{"compound": "tetragonal Pt2Si (diplatinum silicide)", "space_group": "I4/mmm, no. 139", "system": "unsupported 1.29-nm-thick nanosheet with (001) faces, made, 9 atomic planes thick, silicon outermost on each side", "method": "DFT-r2SCAN", "density of states at the Fermi level [states/(eV atom)]": 0.268}
{"compound": "hydrolysis of the Si–Cl bond in Si(SiH3)3–Cl (a cluster model of halogen-etched silicon) in aqueous solution", "system": "microsolvated by 6 additional waters, in pure water, direct adduct-free channel", "method": "ωB97M-V/SMD//B3LYP-D4", "remark": "this method missed its lab check; the change with temperature is unreliable", "Gibbs energy barrier at 80 °C (largest rise from the reactants or any minimum reached first) [kJ/mol]": 41.0, "log10 of the Eyring rate per bond in s⁻¹ (80 °C, in pure water)": 6.8, "Gibbs energy barrier at 160 °C (largest rise from the reactants or any minimum reached first) [kJ/mol]": 54.7, "log10 of the Eyring rate per bond in s⁻¹ (160 °C, in pure water)": 6.4}